Calculated properties

PBEsol predicts that In2NAs [P3m1] (in the In2NP lattice) has an average nearest-neighbor distance of 2.255 angstrom and an average of the 4 shortest interatomic distances from the As site of 2.522 angstrom.

PBE gives Cu5Ni2 [C2/m] (biaxially strained by -3% in the (001) plane, cell otherwise fixed) an average nearest-neighbor distance of 2.465 angstrom, a shortest Ni–X distance (X in the first shell) of 2.459 angstrom and a distance from Ni to its farthest first-shell neighbor of 2.547 angstrom.

PBE gives SnGe4Si [P3m1] (biaxially strained by -2.25% in the (11-20) plane, cell otherwise fixed) an average nearest-neighbor distance of 2.452 angstrom, a shortest Ge–X distance (X in the first shell) of 2.376 angstrom and a distance from Ge to its farthest first-shell neighbor of 2.626 angstrom.

PBEsol gives Pd2TiZrSi4 [Pm] (+4.5% shear, axes [010] and [001]) an average nearest-neighbor distance of 2.467 angstrom, a shortest Pd–X distance (X in the first shell) of 2.467 angstrom and a distance from Pd to its farthest first-shell neighbor of 2.832 angstrom.

r2SCAN predicts that NbTaSi4 [P2] (+1.12% shear, axes [001] and [100]) has an average nearest-neighbor distance of 2.567 angstrom, a shortest Si–X distance (X in the first shell) of 2.543 angstrom and a distance from Si to its farthest first-shell neighbor of 3.361 angstrom.

PBE+D3(BJ) predicts that InSbSe2Te [R3m] (in the BiSbSe2Te lattice) has an average nearest-neighbor distance of 2.845 angstrom and an average of the 6 shortest interatomic distances from the In site of 2.929 angstrom.

PBE gives Zn2MgO3 [Cmc2_1] (biaxially strained by +3% in the (001) plane, cell otherwise fixed) an average nearest-neighbor distance of 2.037 angstrom, a shortest Mg–X distance (X in the first shell) of 2.030 angstrom and a distance from Mg to its farthest first-shell neighbor of 2.034 angstrom.

r2SCAN predicts that zinc-blende BiGa (+1.6% strain along the [001] axis, no transverse cell relaxation) has an average nearest-neighbor distance of 2.766 angstrom, a shortest Bi–X distance (X in the first shell) of 2.766 angstrom and a distance from Bi to its farthest first-shell neighbor of 2.766 angstrom.

PBE gives a sheet of PtS2 an average nearest-neighbor distance of 2.403 angstrom, a z_max − z_min of the atomic positions of 2.462 angstrom, an a-axis lattice constant of 3.575 angstrom and an average of the 3 shortest interatomic distances from the S site of 2.403 angstrom.

PBE predicts that VNa3As2Cl2 [Fmm2] (in the Na3VP2Cl2 lattice) has an average nearest-neighbor distance of 2.443 angstrom and an As-site bond distance averaged over the first neighbor shell of 2.227 angstrom.

PBE gives ZrSi2C3 [P3m1] (in the TiSi2C3 lattice) an average nearest-neighbor distance of 1.903 angstrom and an average of the 4 shortest interatomic distances from the Zr site of 2.077 angstrom.

PBEsol predicts that a sheet of HfZrNb2Se8 (on the lattice of HfZrTi2Se8) has an average nearest-neighbor distance of 2.609 angstrom, a z_max − z_min of the atomic positions of 3.299 angstrom and an average of the 6 shortest interatomic distances from the Nb site of 2.608 angstrom.

r2SCAN predicts that rhombohedral B13C2 (biaxially strained by +1.5% in the (10-10) plane, cell otherwise fixed) has an average nearest-neighbor distance of 1.655 angstrom, a shortest C–X distance (X in the first shell) of 1.445 angstrom and a distance from C to its farthest first-shell neighbor of 1.623 angstrom.

PBEsol gives Al2InScO6 [R3] (in the ScGaAl2O6 lattice) an average nearest-neighbor distance of 1.889 angstrom and an average of the 6 shortest interatomic distances from the In site of 2.165 angstrom.

rev-vdW-DF2 predicts that TlInGeCl3I3 [R3m] (-3% biaxial strain in the (0001) plane, other dimensions held) has an average nearest-neighbor distance of 2.725 angstrom, a shortest Ge–X distance (X in the first shell) of 2.333 angstrom and a distance from Ge to its farthest first-shell neighbor of 2.333 angstrom.

r2SCAN gives Pb2ZnO3 [C2/m] (on the lattice of Sn2ZnO3) an average nearest-neighbor distance of 2.082 angstrom and an average of the 4 shortest interatomic distances from the Pb site of 2.295 angstrom.

LDA predicts that Ni8CoFe3 [P2/m] (biaxially strained by +3% in the (010) plane, cell otherwise fixed) has an average nearest-neighbor distance of 2.459 angstrom, a shortest Ni–X distance (X in the first shell) of 2.460 angstrom and a distance from Ni to its farthest first-shell neighbor of 2.530 angstrom.

PBE predicts that NbOTe [Cmmm] (in the NbOSe lattice) has an average nearest-neighbor distance of 2.236 angstrom and an average of the 3 shortest interatomic distances from the Te site of 2.589 angstrom.

PBEsol predicts that Li2NaF3 [P2/m] (biaxially strained by +1% in the (010) plane, cell otherwise fixed) has an average nearest-neighbor distance of 2.102 angstrom, a shortest Na–X distance (X in the first shell) of 2.175 angstrom and a distance from Na to its farthest first-shell neighbor of 2.217 angstrom.

PBEsol predicts that Ga5In2As2Sb5 [Cm] (biaxially strained by +1% in the (100) plane, cell otherwise fixed) has an average nearest-neighbor distance of 2.598 angstrom, a shortest Ga–X distance (X in the first shell) of 2.490 angstrom and a distance from Ga to its farthest first-shell neighbor of 2.690 angstrom.

rev-vdW-DF2 gives Zr2Si3C3Sn2 [R3m] (in the Pb2Si3C3Sn2 lattice) an average nearest-neighbor distance of 2.294 angstrom and a Zr-site bond distance averaged over the first neighbor shell of 3.202 angstrom.

PBEsol gives brookite TiO2 [Pbca] (+2.4% biaxial strain in the (001) plane, other dimensions held) an average nearest-neighbor distance of 1.906 angstrom, a shortest O–X distance (X in the first shell) of 1.884 angstrom and a distance from O to its farthest first-shell neighbor of 2.086 angstrom.

PBE gives Al4CuNi [P4/mmm] (in the PtCuAl4 lattice) an average nearest-neighbor distance of 2.537 angstrom and an average of the 10 shortest interatomic distances from the Ni site of 2.599 angstrom.

PBE predicts that Mn2LaGe2 [I4/mmm] (+3.38% shear, axes [001] and [100]) has an average nearest-neighbor distance of 2.577 angstrom, a shortest La–X distance (X in the first shell) of 3.168 angstrom and a distance from La to its farthest first-shell neighbor of 3.514 angstrom.